Within DFT-r2SCAN, HfRuP (P4/nmm) is found to have a mass density of 11.19 g/cc, a ΔE vs. competing phases of 172 meV atom⁻¹, an E<sub>coh</sub> per atom of 6.37 eV atom⁻¹ and a N(E<sub>F</sub>) of 0.62 per eV per atom.

Within DFT-r2SCAN, Ti<sub>2</sub>TaNb<sub>4</sub> (No. 166) is found to have a ΔE<sub>f</sub> of 0.03 eV atom⁻¹.